Computed values

Formula	Symmetry	Case	Method	Remark	Result
Al(CH$_3$CH(CH$_2$)CH$_3$)3Br on the Al termination of Al$_3$Ta(110)	-	-	RPBE//rev-vdW-DF2	the same calculation in rev-vdW-DF2 missed its lab check	formation energy referenced to solid Al and gas-phase HBr, CH$_4$ and H$_2$ 8.42 eV
clean TiN(100)	-	diethylzinc adsorbed, 1.16 nm² cell	optB88-vdW//r2SCAN+rVV10	not checked against measurements	molecular E$_{ads}$, negative for exothermic adsorption -1.04 eV
the aqueous oxidation of the Si-Si bond of Si(GeH3)(SiH3)(OH)-SiH3 (a cluster model of SiGe) by peracetic acid	-	3 further explicit waters, etchant at 1 mol/L, multistep oxidation	ωB97M-V/SMD//B3LYP-D4	this method missed its lab check	relative electronic energy of the product complex (separated reactants set to zero) -567.6 kJ/mol
Ti	P63/mmc	slip by 1/3[-12-10] on (10-10), under 3% compressive strain along the plane's normal, counting the work against that constant stress	DFT-r2SCAN	not checked against measurements; this method probably overstates the magnetism	unstable stacking energy, atoms relaxed laterally as well as along the fault normal 378 mJ/m²; fractional slip displacement at the energy maximum, with lateral as well as normal relaxation 0.62
amorphous InGaZnO$_4$	-	In atom (with a share of the trapped electrons; neighbours O at 2.17, 2.19, 2.26, 2.30 and 2.31 Å; nearest metal In at 2.97 Å; 3.21 Å from the defect) at interstitial H (charge -1; as a hydroxyl; nearest metals Ga at 2.5 Å, Ga at 2.5 Å, Ga at 2.8 Å, Ga at 2.9 Å and In at 3.0 Å)	DFT-r2SCAN	a learned potential made the glass; metals trap two of the electrons, and in HSE06 such forms are almost never as stable as charge +1; includes a lasting rearrangement of the glass	additional s electron count in the atom's sphere compared with its defect-free value 0.06
a shorted capacitor of polar (Pca21) Hf0.5Zr0.5O2 (001) between Mo(110) electrodes	-	8 cation planes thick, ordered alloy, bcc Mo strained to fit the film, abrupt single-domain model, polarization counted from cubic fluorite, with Al in place of all the outermost cations and 1/2 O removed for each outermost cation at its top interface, polarized toward the top interface, planes counted from the interface that the polarization points away from	r2SCAN+rVV10	not checked against measurements	average cation Bader charge in cation layer 7 2.66 e; average cation Bader charge in cation layer 8 2.03 e
fcc Cu(111) / 4 atomic planes of CsCl-type RuAl(110) / fcc Cu(111) junction	-	listed from the bottom up, matched at 18:8:18 surface cells, strained by up to 1.6%, close-packed rows parallel, the two leads aligned	r2SCAN + Landauer transport	this method missed its lab check on sharp joins of pure metals; an idealized interface; it has moments that may be an artifact	area-specific resistance 1.92 fΩ m²; average probability of electron reflection 68.2 %; G/A (Landauer) 0.3547 ×10¹⁵ S/m²
cubic BAs	F-43m	Cr on B's site, neutral, 3 unpaired electrons, 1e20 defects/cm³	r2SCAN + T-matrix and Boltzmann transport	this method missed its lab check; leaves out scattering by the defect's spin or reorientation; rough, as an atom is too loosely held to be harmonic	lattice thermal conductivity at 300 K with a boundary scattering length of 20 nm 16.2 W/(m K); lattice thermal conductivity at 300 K with a boundary scattering length of 100 nm 36.0 W/(m K); lattice thermal conductivity at 300 K with a boundary scattering length of 1000 nm 54.5 W/(m K)
bare Rh(111)	-	surface Rh atom (bonded to 9 Rh, and to O of the adsorbate; 0.1 Å above the adsorbate-free surface's top heavy atom) beside intact adsorbed MeOH, coverage 1.01 per nm²	r2SCAN on r2SCAN+rVV10 geometries	-	Rh Bader charge (ground state) 0.11 e; atoms-in-molecules (AIM) charge on Rh with the core vacancy present and its charge counted -0.02 e
wurtzite AlN co-doped with Ca (16.7% of cation sites) and Zr (16.7% of cation sites)	-	(0001) film at -3% biaxial strain, one quasi-random Al32Ca8Zr8N48 cell, single domain	DFT-r2SCAN	not checked against measurements	stress-form piezoelectric constant (e33) 1.01 C/m²; stress-form piezoelectric constant (e31) -0.89 C/m²; stress-form piezoelectric constant (e15) -0.60 C/m²; substrate-clamped piezoelectric coefficient (e$_{31}$,f) -1.33 C/m²
adsorbate-free (111) surface of CoSi$_2$ with Si/Co/Si as its top three atomic layers	-	surface Si atom (bonded to 3 Co and 2 Si, and to F of the adsorbate; 0.2 Å below the adsorbate-free surface's top heavy atom) beside reacted SF4 (split into FS (on Co and Si) and 3 × F (on Si)), coverage 0.91 per nm²	r2SCAN on r2SCAN+rVV10 geometries	other products may be lower	Si Bader charge (ground state) 1.14 e; atoms-in-molecules (AIM) charge on Si with the core vacancy present and its charge counted 0.38 e
gas-phase reaction Ti(MeCp)(NMe2)3 → Ti(MeCp)(NMe2)2 + NMe2	-	-	a collision-limit estimate on ωB97M-V//PBE0-D3(BJ)	not checked against measurements; unsure, as CCSD(T) disagrees	log10 of an upper bound on the high-pressure rate constant in s⁻¹ at 200 °C -7.9; log10 of an upper bound on the high-pressure rate constant in s⁻¹ at 300 °C -3.0; log10 of an upper bound on the high-pressure rate constant in s⁻¹ at 400 °C 0.4